r2SCAN+rVV10 run on Zr4SnS8 (R-3m), (0001) surface finished: work function = 4.06 eV
DFT (r2SCAN) run on (010) BaAuIn2 surface (Cmcm) finished: work function = 2.10 eV
DFT (r2SCAN) run on (110) Ti4SiBi2 surface (I4/mcm) finished: work function = 4.71 eV
DFT (r2SCAN) run on (100) Th5Si4 surface (P41212) finished: work function = 3.38 eV
DFT (r2SCAN) run on (30-31) SrPd2Ag3 surface (P6/mmm) finished: work function = 3.72 eV
DFT (PBEsol) run on (010) Pd13Al2 surface (C2/m) finished: work function = 4.79 eV
DFT (r2SCAN) run on (131) Zr6N5 surface (C2/m) finished: work function = 2.59 eV
DFT (r2SCAN) run on (212) TaV3C surface (Pnma) finished: work function = 4.41 eV
DFT (r2SCAN) run on V2RhIr5 (P4/mmm), (112) surface finished: work function = 5.33 eV
DFT (r2SCAN) run on (21-31) Pd15P2 surface (R-3) finished: work function = 4.86 eV
DFT (r2SCAN) run on (105) NdNi2Sb2 surface (I4/mmm), spin-paired calculation finished: work function = 3.55 eV
r2SCAN+rVV10 run on (100) La3PtI3 surface (I4132) finished: work function = 2.96 eV